Simulation summary

According to GGA-PBEsol, Ni3B (space group Pnma) (+2.4% axial strain along [010] at fixed cross-section) has a near-Fermi-level density of states (DOS, window half-width ≈ 0.4 eV) of 0.904 states/eV per atom, a total energy per atom referenced to zero strain of 5.517 meV atom⁻¹ and a uniaxial stress σ (positive in tension) of 7.848 GPa.
According to r²SCAN, Ru3O4 (space group Fd-3m) has a near-Fermi-level density of states (DOS, window half-width ≈ 0.4 eV) of 0.948 states/eV per atom, an electron spin polarization in an energy window around EF of -26.90 % and a largest on-site spin moment of 1.363 μ_B.
According to GGA-PBE, MgPdTe4 (space group P2_1/c) (biaxial ε∥ = -0.5%, (010) plane) has a near-Fermi-level density of states (DOS, window half-width ≈ 0.4 eV) of 0.460 states/eV per atom, a total energy per atom referenced to zero strain of 0.283 meV atom⁻¹ and an average in-plane normal stress (+ tensile, − compressive) of -0.366 GPa.
At the RPBE level, PtCu3Al8 (space group C222) (-3% biaxial strain in the (100) plane) shows a near-Fermi-level density of states (DOS, window half-width ≈ 0.4 eV) of 0.389 states/eV per atom.
At the GGA-PBEsol level, HfMoSi (space group Pnma) (+1.12% shear deformation between [100] and [010]) shows a near-Fermi-level density of states (DOS, window half-width ≈ 0.4 eV) of 0.438 states/eV per atom, a total energy per atom referenced to zero strain of 0.913 meV atom⁻¹ and a shear component of the stress tensor of 1.622 GPa.
According to LDA, Ni10Zn3Si3 (space group Amm2) (+1.5% biaxial strain in the (010) plane, other dimensions held) has a near-Fermi-level density of states (DOS, window half-width ≈ 0.4 eV) of 0.538 states/eV per atom.
At the GGA-PBEsol level, WCoSi (space group Pnma) (remark: doubtful: the average over energy may be far from the value at the Fermi level itself, and can even change the other way) shows a near-Fermi-level density of states (DOS, window half-width ≈ 0.4 eV) of 0.692 states/eV per atom.
According to GGA-PBEsol, Li2Ni3SbO8 (space group R-3m) (+3% biaxial strain in the (0001) plane) has a near-Fermi-level density of states (DOS, window half-width ≈ 0.4 eV) of 0.410 states/eV per atom, an electron spin polarization in an energy window around EF of 87.37 %, a largest on-site spin moment of 0.737 μ_B, a total energy per atom referenced to zero strain of 11.64 meV atom⁻¹ and an average in-plane normal stress (+ tensile, − compressive) of 6.324 GPa.
At the GGA-PBEsol level, V3S4 (space group C2/m) (treated as non-magnetic) shows a near-Fermi-level density of states (DOS, window half-width ≈ 0.4 eV) of 0.844 states/eV per atom.
At the GGA-PBE level, Fe13Ge3 (space group Pm-3m) shows a near-Fermi-level density of states (DOS, window half-width ≈ 0.4 eV) of 0.890 states/eV per atom, an electron spin polarization in an energy window around EF of -4.96 % and a largest on-site spin moment of 2.454 μ_B.
At the LDA level, Mo6NiTe8 (space group R-3) (on the lattice of Mo6NiSe8) shows a near-Fermi-level density of states (DOS, window half-width ≈ 0.4 eV) of 0.549 states/eV per atom.
At the r2SCAN+D3(BJ) level, Hf3Ta2Se8Te2 (space group P3m1) (at 1.5 GPa) shows a near-Fermi-level density of states (DOS, window half-width ≈ 0.4 eV) of 0.342 states/eV per atom.